{"compound": "Cu2NiTeO6", "space_group": "I212121", "method": "r2SCAN+U with independent particles and r2SCAN+U's gap, where absorption reaches 1 per μm", "photon energy at which the absorption coefficient reaches 1 μm⁻¹ [eV]": 1.77}
{"compound": "Ba3Mn2O8", "space_group": "R-3m, rhombohedral", "system": "gap: own, wavelength: 589, thickness: 500", "method": "r2SCAN+U with independent particles and r2SCAN+U's gap, where absorption reaches 1 per μm", "remark": "by direct transitions alone, 0.04 eV above the indirect gap", "photon energy at which the absorption coefficient reaches 1 μm⁻¹ [eV]": 2.16}
{"compound": "Ca5Al2Sb6", "space_group": "Pbam", "method": "r2SCAN+rVV10 with independent particles and HSE06's gap, where absorption reaches 1 per μm", "remark": "0.44 eV above the gap", "photon energy at which the absorption coefficient reaches 1 μm⁻¹ [eV]": 1.07}
{"compound": "Cd3Ru2O9", "space_group": "P-1", "method": "r2SCAN with independent particles and HSE06's gap, where absorption reaches 1 per μm", "remark": "by direct transitions alone, 0.02 eV above the indirect gap", "photon energy at which the absorption coefficient reaches 1 μm⁻¹ [eV]": 1.65}
{"compound": "NdSb3Te6", "space_group": "P21/m, monoclinic", "method": "r2SCAN with independent particles and HSE06's gap, where absorption reaches 1 per μm", "remark": "by direct transitions alone, 0.24 eV above the indirect gap", "photon energy at which the absorption coefficient reaches 1 μm⁻¹ [eV]": 0.89}
{"compound": "wolframite InTaO4", "space_group": "P2/c", "system": "gap: HSE06, wavelength: 589, thickness: 500", "method": "r2SCAN with independent particles and HSE06's gap, where absorption reaches 1 per μm", "remark": "by direct transitions alone, 0.21 eV above the indirect gap", "photon energy at which the absorption coefficient reaches 1 μm⁻¹ [eV]": 5.52}
{"compound": "MgMnSiO4", "space_group": "Pnma, orthorhombic", "method": "r2SCAN+U with independent particles and r2SCAN+U's gap, where absorption reaches 1 per μm", "remark": "by direct transitions alone, 1.06 eV above the indirect gap", "photon energy at which the absorption coefficient reaches 1 μm⁻¹ [eV]": 4.65}
{"compound": "Ti2VO5", "space_group": "C2/c, monoclinic", "system": "gap: HSE06, wavelength: 589, thickness: 30", "method": "r2SCAN+U with independent particles and HSE06's gap, where absorption reaches 1 per μm", "remark": "by direct transitions alone, 0.11 eV above the indirect gap", "photon energy at which the absorption coefficient reaches 1 μm⁻¹ [eV]": 1.27}
{"compound": "Cd4BeSe5", "space_group": "I-4, tetragonal", "method": "r2SCAN with independent particles and G0W0's gap, where absorption reaches 1 per μm", "photon energy at which the absorption coefficient reaches 1 μm⁻¹ [eV]": 2.25}
{"compound": "calcite-type AlBO3", "method": "r2SCAN with independent particles and HSE06's gap, where absorption reaches 1 per μm", "remark": "by direct transitions alone, 0.60 eV above the indirect gap", "photon energy at which the absorption coefficient reaches 1 μm⁻¹ [eV]": 8.57}
{"compound": "Li3BN2", "space_group": "P42/mnm, tetragonal", "system": "gap: HSE06, wavelength: 589, thickness: 500", "method": "r2SCAN with independent particles and HSE06's gap, where absorption reaches 1 per μm", "remark": "by direct transitions alone, 0.57 eV above the indirect gap", "photon energy at which the absorption coefficient reaches 1 μm⁻¹ [eV]": 5.24}
{"compound": "Cu2GaAlTe4", "space_group": "I-4, tetragonal", "system": "gap: HSE06, wavelength: 1550, thickness: 500", "method": "r2SCAN with independent particles and HSE06's gap, where absorption reaches 1 per μm", "remark": "by direct transitions alone, 0.22 eV above the indirect gap", "photon energy at which the absorption coefficient reaches 1 μm⁻¹ [eV]": 1.89}
{"compound": "MnZrO3", "space_group": "R3c", "method": "r2SCAN with independent particles and HSE06's gap, where absorption reaches 1 per μm", "photon energy at which the absorption coefficient reaches 1 μm⁻¹ [eV]": 4.56}
{"compound": "RbMoBr3Cl3", "space_group": "Cm, monoclinic", "method": "r2SCAN+U+rVV10 with independent particles and r2SCAN+U+rVV10's gap, where absorption reaches 1 per μm", "photon energy at which the absorption coefficient reaches 1 μm⁻¹ [eV]": 0.69}
{"compound": "KAs", "space_group": "P212121", "method": "r2SCAN with independent particles and HSE06's gap, where absorption reaches 1 per μm", "photon energy at which the absorption coefficient reaches 1 μm⁻¹ [eV]": 1.35}
{"compound": "MgGaO(BO3)", "space_group": "Pnma, orthorhombic", "system": "gap: HSE06, wavelength: 589, thickness: 500", "method": "r2SCAN with independent particles and HSE06's gap, where absorption reaches 1 per μm", "photon energy at which the absorption coefficient reaches 1 μm⁻¹ [eV]": 5.44}
{"compound": "stannite CuZn2InSe4", "method": "r2SCAN+rVV10 with independent particles and HSE06's gap, where absorption reaches 1 per μm", "photon energy at which the absorption coefficient reaches 1 μm⁻¹ [eV]": 1.51}
{"compound": "Cu2BeGeTe4", "space_group": "I-4, tetragonal", "method": "r2SCAN with independent particles and HSE06's gap, where absorption reaches 1 per μm", "remark": "by direct transitions alone, 0.40 eV above the indirect gap", "photon energy at which the absorption coefficient reaches 1 μm⁻¹ [eV]": 1.19}
{"compound": "ordered ZnSe0.2S0.8", "space_group": "I-4m2, tetragonal", "method": "r2SCAN with independent particles and HSE06's gap, where absorption reaches 1 per μm", "photon energy at which the absorption coefficient reaches 1 μm⁻¹ [eV]": 3.19}
{"compound": "chalcopyrite MgSiAs2", "space_group": "I-42d, tetragonal", "method": "r2SCAN with independent particles and HSE06's gap, where absorption reaches 1 per μm", "remark": "0.75 eV above the gap", "photon energy at which the absorption coefficient reaches 1 μm⁻¹ [eV]": 2.57}
{"compound": "Sr2SbCl", "space_group": "R-3m", "method": "r2SCAN with independent particles and G0W0's gap, where absorption reaches 1 per μm", "photon energy at which the absorption coefficient reaches 1 μm⁻¹ [eV]": 2.06}
{"compound": "ordered Mg0.2Cd0.8S", "space_group": "I-4, tetragonal", "method": "r2SCAN with independent particles and G0W0's gap, where absorption reaches 1 per μm", "photon energy at which the absorption coefficient reaches 1 μm⁻¹ [eV]": 2.93}
{"compound": "orthorhombic Ba2SiO4", "space_group": "Pnma", "system": "gap: HSE06, wavelength: 589, thickness: 500", "method": "r2SCAN with independent particles and HSE06's gap, where absorption reaches 1 per μm", "photon energy at which the absorption coefficient reaches 1 μm⁻¹ [eV]": 6.71}
{"compound": "KGdCuO3", "space_group": "Immm", "method": "r2SCAN+U with independent particles and r2SCAN+U's gap, where absorption reaches 1 per μm", "remark": "by direct transitions alone, 0.58 eV above the indirect gap", "photon energy at which the absorption coefficient reaches 1 μm⁻¹ [eV]": 2.09}